Calculated properties

FeSbO4 (No. 119), Sb-121 Moessbauer spectrometry by DFT (r2SCAN) => Sb Mössbauer isomer shift with respect to InSb 8.19 mm/s, electric quadrupole interaction parameter eQV_zz for antimony 5.39 mm/s, electric field gradient (EFG) V_zz at antimony nuclei -12.3 ×10²¹ V/m², EFG asymmetry (Sb) 0.00
SrFeSbO5 (No. 15), Sb-121 Moessbauer spectrometry by DFT (r2SCAN) => Sb Mössbauer isomer shift with respect to InSb 8.32 mm/s, electric quadrupole interaction parameter eQV_zz for antimony -0.60 mm/s, electric field gradient (EFG) V_zz at antimony nuclei 1.37 ×10²¹ V/m², EFG asymmetry (Sb) 0.53
CaAu4Sb (F-43m), 121Sb Mössbauer spectrum by DFT (r2SCAN) => Sb Mössbauer isomer shift with respect to InSb -3.51 mm/s, electric quadrupole interaction parameter eQV_zz for antimony 0.00 mm/s
V2SbO6 (No. 102), Sb-121 Moessbauer spectrometry by DFT (r2SCAN) => Sb Mössbauer isomer shift with respect to InSb 7.38 mm/s, electric quadrupole interaction parameter eQV_zz for antimony -2.44 mm/s, electric field gradient (EFG) V_zz at antimony nuclei 5.57 ×10²¹ V/m², EFG asymmetry (Sb) 0.47
Ti2Sb (No. 139), Sb-121 Moessbauer spectrometry by DFT (r2SCAN) => Sb Mössbauer isomer shift with respect to InSb 2.36 mm/s
Pd9PtSb2 (No. 123), Sb-121 Moessbauer spectrometry by DFT (r2SCAN) => Sb Mössbauer isomer shift with respect to InSb 0.94 mm/s, electric quadrupole interaction parameter eQV_zz for antimony 1.48 mm/s, electric field gradient (EFG) V_zz at antimony nuclei -3.37 ×10²¹ V/m², EFG asymmetry (Sb) 0.00
SnBiSb (No. 156), Sb-121 Moessbauer spectrometry by r2SCAN+rVV10 => Sb Mössbauer isomer shift with respect to InSb -2.04 mm/s, electric quadrupole interaction parameter eQV_zz for antimony -0.75 mm/s, electric field gradient (EFG) V_zz at antimony nuclei 1.72 ×10²¹ V/m², EFG asymmetry (Sb) 0.00
Sr3Al3Ge2SbO14 (No. 150), Sb-121 Moessbauer spectrometry by DFT (r2SCAN) => Sb Mössbauer isomer shift with respect to InSb 8.58 mm/s, electric quadrupole interaction parameter eQV_zz for antimony 1.99 mm/s, electric field gradient (EFG) V_zz at antimony nuclei -4.54 ×10²¹ V/m², EFG asymmetry (Sb) 0.00
C12H12I3N2Sb (No. 2), Sb-121 Moessbauer spectrometry by r2SCAN+rVV10 => Sb Mössbauer isomer shift with respect to InSb -8.56 mm/s, electric quadrupole interaction parameter eQV_zz for antimony -7.98 mm/s, electric field gradient (EFG) V_zz at antimony nuclei 18.2 ×10²¹ V/m², EFG asymmetry (Sb) 0.34
C13H11Cl2N2Sb (No. 11), Sb-121 Moessbauer spectrometry by r2SCAN+rVV10 => Sb Mössbauer isomer shift with respect to InSb -5.55 mm/s, electric quadrupole interaction parameter eQV_zz for antimony 31.16 mm/s, electric field gradient (EFG) V_zz at antimony nuclei -71.1 ×10²¹ V/m², EFG asymmetry (Sb) 0.04
MgMnSb (No. 62), Sb-121 Moessbauer spectrometry by DFT (r2SCAN) => Sb Mössbauer isomer shift with respect to InSb 1.85 mm/s, electric quadrupole interaction parameter eQV_zz for antimony -2.99 mm/s, electric field gradient (EFG) V_zz at antimony nuclei 6.82 ×10²¹ V/m², EFG asymmetry (Sb) 0.37
Ba2SnSbO6 (Fm-3m), 121Sb Mössbauer spectrum by DFT (r2SCAN) => Sb Mössbauer isomer shift with respect to InSb 0.14 mm/s, electric quadrupole interaction parameter eQV_zz for antimony 0.00 mm/s